Calculated properties

* dissociation of adsorbed Ir(CO) into adsorbed Ir and adsorbed CO on Al/Ir-terminated IrAl(110) precovered with 6.8 Al(CH3)/nm², lateral cell area: 1.02 nm²: RPBE//rev-vdW-DF2 (remark: this method puts whole depositions too far uphill; the layer rearranges into a higher form than its reference, and a lower one may exist) ΔE_rxn (species adsorbed separately) 2.16 eV
* interfacial Mo in the Cu(111)/N-TiN(111) coincidence interface (N-terminated TiN), energetically preferred site, 0.66 nm² of interface per solute atom, 4:3 surface cells matched at 30°, mismatch strain of -2.4% and -2.4% taken up by TiN: r2SCAN meta-GGA (remark: an idealized interface, with no sites tried inside the TiN; the two sides sheared, so it depends on the coverage) smallest Mo-N spacing around the Mo solute 1.99 angstrom, smallest Mo-Cu spacing around the Mo solute 2.57 angstrom, Bader charge on the Mo solute atom 1.28 e, Hirshfeld magnetic moment on the Mo solute atom 0.00 μB, Voronoi volume VV of solute Mo 11.1 Å³
* the reaction Cu(hfac)(cod)* → Cu(cyclo[CCH2CH2CHCHCH2CH2CH])(hfac)* + H* on Al-terminated θ-CuAl2(001) precovered with 1.6 hfac per nm², 1.83 nm² cell, cod: 1,5-cyclooctadiene, hfac: hexafluoroacetylacetonate: optB88-vdW//rev-vdW-DF2 (remark: the same calculation in rev-vdW-DF2 missed its lab check on clean surfaces' barriers; the surface itself rearranges; the layer rearranges into a higher form than its reference, and a lower one may exist; an adsorbed state may be short-lived; it may split as it lands; the barrier may be far too high, as the path may not begin at the reactant's lowest pose) ETS − EIS, with the adsorbed reactant as initial state 1.60 eV
* anatase TiO2 supercell of 16 formula units with 2 Ga and 1 W substituting for Ti, lowest-energy configuration found, zero stress: HSE06 on r2SCAN+rVV10 geometries (remark: the same calculation in r2SCAN+rVV10 missed its lab check; these methods wrongly put other TiO2 phases below rutile) relative energy (rutile = 0) -52.8 meV per formula unit
* non-crystalline In-Zn oxide of metal composition In:Zn = 1:2, O atom (of a hydroxyl; neighbours In at 2.12 Å (which has 6 O), In at 2.14 Å (6 O); H at 0.978 Å; 0.98 Å from the defect) at interstitial H (charge +1; as a hydroxyl; nearest metals Zn at 2.3 Å, In at 2.5 Å, In at 2.6 Å, In at 2.8 Å and In at 2.9 Å), smeared by 1 eV, energy axis anchored to the peak position measured for ZnO: r2SCAN with half a core hole (remark: such values missed their lab check; a learned potential made the glass) oxygen K-edge XAS onset (0.25 Mb cross-section threshold) 533.01 eV, O K-edge absorption centroid position in the 528–548 eV window 539.97 eV, position of the 1st of 2 absorption peaks at the O K edge 534.5 eV, absorption peak position E_peak at the O K edge (peak 2 of 2) 540.4 eV
* aluminum arsenide, substitutional vanadium on the Al site, spin-polarized, total moment 2 μB at charge state 0 and 3 μB at charge state -1: HISS generalized coordinate change ΔQ, charge states 0/-1 2.20 amu^½ Å, maximum displacement of any atom between the q = 0 and q = -1 geometries 0.18 angstrom
* otherwise H-covered 4H-SiC(0001), reaction H(g) + Cl* → HCl(g) (abstraction by a radical) at a surface Si atom, a neighbouring Si bears H, 0.98 nm² cell: r2SCAN+rVV10 net Bader charge of the reacting Si atom at the saddle point 2.54 e, net Bader charge of the reacting Cl atom at the saddle point -0.51 e, net Bader charge of the reacting H atom at the saddle point 0.10 e
* the gas-phase insertion MoO2Br2 + SiHCl → MoO2(SiHBrCl)Br: ωB97X-D3(BJ) (remark: a species has a lower, rearranged form) interatomic distance of the former Mo–Br bond in the product 3.71 angstrom, Mayer bond index for the cleaved Mo-Br bond in the product 0.06, Mo–Si internuclear separation for the product's new bond 2.53 angstrom, Mo–Si Mayer bond order in the product (new bond) 0.89, Si–Br internuclear separation for the product's new bond 2.20 angstrom, Si–Br Mayer bond order in the product (new bond) 1.16
* one In atom on free-standing monolayer h-BN with a single B vacancy, at 6% biaxial tension: HSE06+rVV10 on r2SCAN+rVV10 geometries (remark: the same calculation in r2SCAN+rVV10 missed its lab check) binding strength at the deepest site, measured from the isolated atom (positive if bound) 7.56 eV, energy of the transition state for crossing the sheet, with the free atom as zero -7.56 eV, relative energy of the deepest site (zero: adatom on pristine sheet) -7.20 eV, saddle-point energy for permeation through the sheet, relative to an adatom on the pristine sheet -7.21 eV
* Al(N(CH3)2)(Cp)(ads) → Al(N(CH3)2)(ads) + Cp(ads) on Ni2Al3(10-11) (Al termination): r2SCAN+rVV10//rev-vdW-DF2 (remark: this method puts whole depositions too far uphill) ΔE_rxn (species adsorbed separately) -0.27 eV
* non-crystalline Ga-Zn oxide of metal composition Ga:Zn = 5:1, O atom (bonded to 3 Ga at 1.82 to 1.99 Å), undefected host, quenched structure no. 8: LAK on r2SCAN geometries (remark: such values missed their lab check; a learned potential made the glass) ¹⁷O quadrupolar coupling constant C_Q 5.58 MHz
* α-cristobalite SiO2 cut along the (101) plane and hydroxylated to 4.9 Q³ Si–OH groups per nm², etch step (*NH)SiF(CH3)2 + HCl(g) → *NH2 + SiClF(CH3)2(g) (HCl breaking the last Si-N back bond), 1.63 nm² slab model: r2SCAN+rVV10 (remark: the saddle covers only a later part of the step) ZPE(TS) − ZPE(adsorbed reactant) 0.03 eV, ΔE_ZPE of the transition state vs. separated reactants 0.17 eV
* amorphous In-Ga oxide (In:Ga = 1:2), Ga atom (neighbours O at 1.88, 1.91, 1.92 and 1.93 Å; H at 1.72 Å; nearest metal Ga at 2.83 Å; 1.72 Å from the defect) at interstitial H (charge -1; as H on metal; nearest metals Ga at 1.7 Å, In at 2.1 Å, Ga at 2.5 Å, Ga at 3.1 Å and Ga at 3.4 Å): LAK ΔSCF on r2SCAN geometries (remark: not checked against measurements; a learned potential made the glass; usually not the lowest form at this charge; without the cell's charged background, about 0.2 eV higher per unit of positive charge) Ga 2p core-level binding energy shift relative to the Ga average in the defect-free film -0.21 eV
* Tb-substituted polar orthorhombic HfO2 with Tb on 6.25% of cation sites and 1.56% of the O sites vacant to compensate it, 0 GPa, Hf30Tb2O63 quasirandom supercell, single configuration: r2SCAN+rVV10 (remark: not checked against measurements) bulk modulus (Voigt–Reuss–Hill average) 218 GPa, arithmetic mean of the Voigt and Reuss shear moduli 110 GPa
* O-covered W(110) (0.50 ML, threefold sites, 2×1), Cl atom (bonded to 3 W of the surface) of reacted SiMe3Cl (split into C3H9Si (on O) and Cl (on W)), surface coverage 0.88 nm⁻²: r2SCAN on r2SCAN+rVV10 geometries (remark: other products may be lower) ground-state q_Bader(Cl) -0.57 e, QTAIM charge of Cl in the presence of the core hole, including the hole's charge -0.05 e, adsorbate Bader electron gain in the core-hole state (overstates charge transfer) 0.49
* HfO2(-111) (monoclinic, clean surface), C atom (in C6H18N3Zr; bonded to 3 H and N; one of 6 alike) of the adsorbed product of the step Zr(NMe2)4 → Zr(NMe2)3* + NMe2*, surface coverage 0.76 nm⁻²: HSE06 ΔSCF on r2SCAN+rVV10 geometries (remark: its lab check passed, but had no case like this; the product may have lower forms) C 1s binding energy (referenced to the vacuum level of the adsorbate-free surface, calibrated to one measured line) 290.81 eV